Crystal; Space group; Functional; Remark; Energy relative to the composition-weighted average of RuZn₆ and RuCd₆ in their Fm3̄m forms [meV per atom]
RuZn₃Cd₃; C2/m; WC; doubtful: it includes the strain energy of another functional's geometry; 67.09